DFT results

Calculations on Mg₃SSe₂TeZn (Amm2) with PBEsol yield a formation energy of -0.9 eV per atom.